First-principles data

stannite Ag<sub>2</sub>CdSnSe<sub>4</sub> by GW (G₀W₀@r²SCAN) -> calculated band gap 0.5 eV